First-principles data

formula; symmetry; method; result
CuZn₂Ga; Pmmn; r2SCAN; states at the Fermi level 0.22 per eV per atom
CaMg2Ir; Pnma; r2SCAN; states at the Fermi level 0.41 per eV per atom
Rb3Ag2CaF9; P-3m1; r2SCAN; "mean Bader basin volume (Rb) 25.4 Å³; mean Bader basin volume (Ag) 14.3 Å³; mean Bader basin volume (Ca) 11.1 Å³; mean Bader basin volume (F) 15.4 Å³"
Sr₃YCrO₆; R3̄c; r²SCAN+U; "quadrupole coupling size (O) 2.05 MHz; highest NQR line (O) 0.598 MHz"
Sr2Ga2S5; Pbca; r2SCAN; "hole mass (along c) 0.58 m_e; hole mass (along a) 1.6 m_e; hole mass (along b) 4.9 m_e"
CoPd₆Zn₅; Immm; r2SCAN; "plasma frequency 5.66 eV; rms Fermi velocity 8.27 ×10⁵ m/s; resistivity times mean free path 13.8 ×10⁻¹⁶ Ω m²; lowest plasma frequency 4.85 eV; highest plasma frequency 6.85 eV; resistivity times mean free path along best axis 9.64 ×10⁻¹⁶ Ω m²"
C₁₀H₈Br₂N₂Zn; P1̄; r²SCAN+rVV10; hole mass (along a) 1.7 m_e
Rb₂Ag₂ZrSe₃S; P1; r²SCAN+rVV10; "mean Bader basin volume (Rb) 28.8 Å³; mean Bader basin volume (Ag) 23.0 Å³; mean Bader basin volume (Zr) 14.6 Å³; mean Bader basin volume (Se) 36.3 Å³; mean Bader basin volume (S) 32.4 Å³"